DFT results

1. Li3NbS4 (P-43m): HSE06@PBE calculated smallest direct gap 4.343 eV